Calculated properties

When L12 ScGa₃ is calculated with DFT-PBEsol, the electron mean free path at 300 K is 8.375 nm.